Computed values

Formula	Symmetry	Theory	Density of states within about 0.2 eV of the Fermi level [states/eV per atom]
rhombohedral Ag<sub>4</sub>CdN<sub>2</sub>	R-3m	rMS-RPBEl	0.302